[r2SCAN with HSE06 band edges] Dy2O3 (space group Ia-3), interstitial Al, with the pure elements as reservoirs (remark: a lower state may be missing; an unsure finite-size correction; the guest's 4f shell is frozen; not checked against measurements): defect formation energy at mid-gap = -0.98 eV